With r2SCAN, we obtain for hexagonal F6 K3 N1 O3 Si1 (space group P6₃/mmc) a static k value of 6.

Calculations on triclinic Bi3 O7 Ta1 (space group P1̄) with r2SCAN yield a static k value of 89.

Calculations on hexagonal Br2 Cd1 (space group P6₃mc) with r2SCAN and r2SCAN+rVV10 yield a static k value of 7. In the lab, Br2 Cd1 (C19, R-3m) shows a static permittivity of 8.6.

Calculations on triclinic F1 O4 Rh1 S1 (space group P1̄) with r2SCAN yield a static k value of 7.

With r2SCAN, we obtain for triclinic B2 Cl1 La1 O4 (space group P1̄) a static k value of 10.

Calculations on cubic Rh1 Sb1 Th1 (space group F4̄3m) with r2SCAN and r2SCAN+rVV10 yield a static k value of 25.

Calculations on tetragonal Ca1 Co1 N1 (space group P4₂/mmc) with r2SCAN+U and PBEsol+U yield a static k value of 17.

Calculations on monoclinic B2 F8 Zn1 (space group C2/c) with r2SCAN and r2SCAN+rVV10 yield a static k value of 4.

Calculations on hexagonal Ca1 La4 O13 Si3 (space group P6₃) with r2SCAN yield a static k value of 17.

Calculations on tetragonal Cd1 Cl1 O15 Rb4 V5 (space group P4) with r2SCAN yield a static k value of 11.

Calculations on monoclinic Fe2 O12 Se4 Sr1 (space group P2/m) with r2SCAN+U and HSE06 yield a static k value of 11.

With r2SCAN, we obtain for rhombohedral La6 O12 Te1 (space group R3̄) a static k value of 17.

Calculations on trigonal Cr1 La1 O6 W1 (space group P3̄1c) with r2SCAN+U and HSE06 yield a static k value of 28.

With r2SCAN and HSE06, we obtain for rhombohedral F6 Ir1 Mg1 (space group R3̄) a static k value of 5.

With r2SCAN, we obtain for monoclinic Cd1 Cu2 Ge1 S2 Se2 (space group C2) a static k value of 12.

With r2SCAN, we obtain for K2HfF6 (space group C2/c) a static k value of 8.

With r2SCAN, we obtain for monoclinic Ca1 O6 P2 (space group P2₁/c) a static k value of 7.

With r2SCAN and r2SCAN+rVV10, we obtain for orthorhombic SiAs₂ (space group Pbam) a static k value of 11.

With r2SCAN+U and HSE06, we obtain for monoclinic O12 V5 (space group C2) a static k value of 16.

Calculations on orthorhombic B3 Be2 O7 Rb1 (space group Pmn2₁) with r2SCAN yield a static k value of 5.

With r2SCAN, we obtain for rhombohedral B1 K1 O2 (space group R3̄c) a static k value of 5.

Calculations on tetragonal Pd1 Se1 (space group P4₂/mbc) with r2SCAN yield a static k value of 24.

With r2SCAN and r2SCAN+rVV10, we obtain for MgZnTeSe (space group R3m) a static k value of 8.

With r2SCAN+U and HSE06, we obtain for tetragonal Ba3 Fe1 O7 Sb1 (space group I4mm) a static k value of 18.

With r2SCAN, we obtain for Al5As2PSe3 (space group Pmm2) a static k value of 9.

With r2SCAN+U and HSE06, we obtain for Sr2CoWO6 (space group C2/m) a static k value of 21. In the lab, Sr2CoWO6 (I4/m) shows a static permittivity of 21.2 (ceramic, at 7.72 GHz).

With r2SCAN, we obtain for monoclinic Cl1 O4 Pr1 S1 (space group P2₁/c) a static k value of 10.

Calculations on tetragonal Fe2 Ge1 O4 (space group I4₁/a) with r2SCAN+U and PBEsol+U yield a static k value of 11.

Calculations on orthorhombic Ba3 S2 Se1 (space group Immm) with r2SCAN and r2SCAN+rVV10 yield a static k value of 13.

With r2SCAN+U and HSE06, we obtain for monoclinic Mn1 O12 V5 (space group C2) a static k value of 12.

With r2SCAN, we obtain for orthorhombic Cr1 Mg2 N4 Sr1 (space group Pmn2₁) a static k value of 12.

Calculations on orthorhombic Ba1 Mn1 S3 Sr1 (space group Pnma) with r2SCAN+rVV10 and HSE06 yield a static k value of 11.